Simulation summary

4H-SiC [P63mc], interstitial Si, 4H polytype, charge 0, on the Si site with 4 C at 1.89 to 1.90 Å | r²SCAN (remark: such values missed their lab check) | C 1s ΔBE (initial state, defective minus perfect crystal, 2-atom average at 1.8 Å from the defect center): 1.12 eV | initial-state C 1s BE shift vs. pristine bulk (one atom at 2.3 Å from the defect center, lower-valued of 2 distinct environments there): -0.02 eV | initial-state chemical shift of the carbon 1s binding energy, referenced to the perfect lattice, for the atom with the higher value of 2 distinct kinds lying 2.3 Å from the centre of the defect: 0.30 eV | C 1s ΔBE (initial state, defective minus perfect crystal, 2-atom average at 3.5 Å from the defect center): 0.29 eV | initial-state C 1s core-level shift ΔEB with respect to the perfect crystal for the atom at 3.7 Å from the defect centre: 0.04 eV
C [Fd-3m], Ir on C's site, charge -1 | r²SCAN (remark: such values missed their lab check) | initial-state C 1s core-level shift ΔEB with respect to the perfect crystal for the atom at 1.8 Å from the defect centre: -3.07 eV | C 1s ΔBE (initial state, defective minus perfect crystal, 3-atom average at 1.9 Å from the defect center): -1.62 eV | C 1s ΔBE (initial state, defective minus perfect crystal, 3-atom average at 2.4 Å from the defect center): -0.86 eV | C 1s ΔBE (initial state, defective minus perfect crystal, 6-atom average at 2.6 Å from the defect center): -0.74 eV | C 1s ΔBE (initial state, defective minus perfect crystal, 3-atom average at 2.8 Å from the defect center): -0.93 eV | initial-state C 1s core-level shift ΔEB with respect to the perfect crystal for the atom at 3.7 Å from the defect centre: -0.88 eV